Formula  Symmetry  Case  Theory  Remark  Bader charge on O [e]  O Bader volume [Å³]
trinickel aluminide  Pm-3m  O in an interstitial position (O_{i}), most stable site, O next to 4 Ni and 2 Al  r2SCAN  run without spin, though r2SCAN would give the crystal moments  -1.39  8.5